[rev-vdW-DF2] reaction Ir(acac)3* → Ir(acac)2* + acac* on Si-terminated IrSi(011) (axes b < a < c), acac: acetylacetonate (remark: DFT didn't follow the whole path): length of the breaking Ir-O bond in the transition state = 2.07 Å, magnitude of the imaginary frequency at the transition state in the rigid-slab approximation = 76 cm^-1, net Bader charge on the adsorbate in the activated complex = -1.04 e, zero-point energy correction to the forward activation energy = -0.06 eV